Computed values

crystal  symmetry  system  functional  surface formation energy [J m-2]
Li2BaSi  Pmmn  (001) surface, ending in Ba over Si  r2SCAN meta-GGA  0.73
YSc<sub>3</sub>(BO<sub>3</sub>)<sub>4</sub>(1-12) surface  P-1, no. 2  terminated by 3 O, with O beneath  r2SCAN meta-GGA  0.92